DFT results

We ran r²SCAN on Ti3In5 (Pmmm) and found that its ΔHf is -0.19 eV per atom.
When rhombohedral ordered Mg0.4Zn0.6S0.8Te0.2 (R3m) is calculated with HSE, the ΔHf is -1.03 eV per atom.
When rhombohedral BaRhCl6 (barium rhodium chloride) (R-3m) is calculated with SevenNet-l3i5 (machine-learned potential), the ΔHf is -1.27 eV per atom.
When orthorhombic TiVW2N4 (titanium vanadium tungsten nitride) (Pmm2) is calculated with LDA (remark: doubtful: it includes the strain energy of another functional's geometry), the ΔHf is -1.46 eV per atom.
We ran r²SCAN on tetragonal AgBiOSe (P4/nmm) and found that its ΔHf is -0.71 eV per atom.
We ran HSE on tetragonal Ta-Rh-Cu compound TaRhCu2 (I-4m2) (remark: doubtful: it includes the strain energy of another functional's geometry) and found that its ΔHf is -0.22 eV per atom.
When tetragonal Na2Mg2PBi (P4mm) is calculated with r²SCAN+D4, the ΔHf is -0.58 eV per atom.
We ran HSE on orthorhombic Ru-Cu-Al compound Ru2CuAl3 (Cmmm) and found that its ΔHf is -0.77 eV per atom.
When hexagonal VPdSi (vanadium palladium silicide) (P63/mmc) is calculated with r²SCAN, the ΔHf is -0.44 eV per atom.
We ran GGA-PBEsol on CaMn2Sn2 (I4/mmm) and found that its ΔHf is -0.10 eV per atom.
We ran MACE-MPA-0 (machine-learned potential) on costibite cobalt sulfoantimonide and found that its ΔHf is -0.35 eV per atom.
We ran GGA-PBEsol on orthorhombic CuPS (Pmn21) and found that its ΔHf is -0.14 eV per atom.
We ran GGA-PBEsol on cubic Cu-Ga compound Cu7Ga (Fm-3m) and found that its ΔHf is -0.06 eV per atom.
When rhombohedral ordered Hg0.8Mg0.2Se0.2Te0.8 (R3m) is calculated with PET-OMAD-S (machine-learned potential), the ΔHf is -0.27 eV per atom.
When CaMgBiH (P4/nmm) is calculated with HSE, the ΔHf is -0.61 eV per atom.
We ran GGA-PBEsol on rhombohedral La2YScO6 (lanthanum yttrium scandium oxide) (R3) and found that its ΔHf is -3.48 eV per atom.
When cubic Rh-Co-Al compound RhCoAl2 (Fm-3m) is calculated with r²SCAN, the ΔHf is -0.84 eV per atom.
When trigonal ScInGaAl3P6 (P3) is calculated with r²SCAN-L, the ΔHf is -0.65 eV per atom.
When orthorhombic Hf-Pb compound Hf2Pb (Cmcm) is calculated with MACE-MPA-0 (machine-learned potential), the ΔHf is -0.02 eV per atom.
We ran rVV10 on Sn3S2Se4 (P-3m1) and found that its ΔHf is -0.36 eV per atom.
When trigonal Nb2WRuC4 (niobium tungsten ruthenium carbide) (P3m1) is calculated with HSE (remark: doubtful: it includes the strain energy of another functional's geometry), the ΔHf is -0.01 eV per atom.
When trigonal In5GaAs6 (indium gallium arsenide) (P31m) is calculated with r²SCAN, the ΔHf is -0.39 eV per atom.
When cubic TiNb3CN3 (Pm-3m) is calculated with HSE, the ΔHf is -1.13 eV per atom.
We ran rVV10 on P4SeS (P-1) and found that its ΔHf is -0.03 eV per atom.
We ran LDA+SOC on Ti2SnN (R3m) (remark: doubtful: it includes the strain energy of another functional's geometry) and found that its ΔHf is -1.32 eV per atom.
When monoclinic AuBrCl (P21/m) is calculated with r²SCAN+D3(BJ), the ΔHf is -0.31 eV per atom.
We ran HSE on monoclinic HfWSe4 (hafnium tungsten selenide) (C2/m) (remark: doubtful: it includes the strain energy of another functional's geometry) and found that its ΔHf is -0.80 eV per atom.
We ran LDA on La2CoRhSi6 (Amm2) (remark: doubtful: it includes the strain energy of another functional's geometry) and found that its ΔHf is -0.83 eV per atom.
When rhombohedral Y5AlSb6 (yttrium aluminum antimonide) (R3) is calculated with r²SCAN-L (remark: doubtful: it includes the strain energy of another functional's geometry), the ΔHf is -0.86 eV per atom.
When hexagonal Sc-Zr-Ni-Al compound ScZrNi4Al2 (P-6m2) is calculated with HSE, the ΔHf is -0.64 eV per atom.
We ran GGA-PBEsol on In3GaAs4 (R3m) and found that its ΔHf is -0.21 eV per atom.
When monoclinic ordered PtSe1.5S0.5 (P2/m) is calculated with rVV10, the ΔHf is -0.37 eV per atom.